Simulation summary

| compound | space group | method | result |
|---|---|---|---|
| lanthanum palladium germanide (La2PdGe3) | Fmmm, No. 69 | r²SCAN | average interband ε₂ between 800 and 2500 nm 21 |
| PbFe3(CO3)4 | C2, No. 5 | r2SCAN+U | mean atoms-in-molecules (AIM) basin volume for Pb 19.8 Å³; mean atoms-in-molecules (AIM) basin volume for Fe 9.9 Å³; mean atoms-in-molecules (AIM) basin volume for C 3.0 Å³; mean atoms-in-molecules (AIM) basin volume for O 13.3 Å³ |
| ZrCuZn intermetallic | P-62m, No. 189 | r²SCAN | plasma frequency 3.05 eV; RMS Fermi velocity 2.90 ×10⁵ m/s; λ × ρ0 16.1 ×10⁻¹⁶ Ω m²; plasma frequency along the direction where it is lowest 1.84 eV; highest plasma frequency ωp in any direction 4.59 eV; ρ0λ along the best axis 7.09 ×10⁻¹⁶ Ω m² |
| potassium holmium bromide (K3HoBr6) | P21/c, No. 14 | r2SCAN+rVV10 | occupation n_3p per K atom 6.0; DOS-weighted average of E − E_VBM over occupied K 3p states -11.60 eV; occupation n_5d per Ho atom 1.7; occupation n_4p per Br atom 5.6; DOS-weighted average of E − E_VBM over occupied Br 4p states -0.88 eV |